{"compound": "C4 Hf1 Mo1 Ta2", "space_group": "C2/m", "system": "(0 1 0) surface plane, slab thickness = 4.7 Å", "method": "r2SCAN+SOC", "calculated band gap [eV]": 0.0}
{"compound": "BeZn2Te3", "space_group": "P3m1", "system": "(11-20) surface, 4.2 Å film", "method": "TASK", "calculated band gap [eV]": 3.5}
{"compound": "Rh3 V1", "space_group": "P63/mmc", "system": "(0001) surface plane, slab thickness = 8.5 Å", "method": "LDA", "calculated band gap [eV]": 0.0}
{"compound": "As1 Na5 O4 Te1", "space_group": "P4/nmm", "method": "r²SCAN", "calculated band gap [eV]": 2.9}
{"compound": "Y3AsS2", "space_group": "P-3m1", "system": "(11-20) surface, 3.9 Å film", "method": "PBEsol", "calculated band gap [eV]": 0.0}
{"compound": "Ir1 Sn4", "system": "thin (100)-oriented layer, thickness ≈ 13 Å, Ge substituted for the outermost Sn", "method": "optB86b-vdW", "calculated band gap [eV]": 0.0}
{"compound": "Ag1 Bi1 F4", "space_group": "P4/mmm", "system": "(1 0 1) surface plane, slab thickness = 6.5 Å", "method": "r²SCAN", "calculated band gap [eV]": 2.8}
{"compound": "RhMn3Se8", "space_group": "P-3m1", "method": "rVV10", "calculated band gap [eV]": 0.0}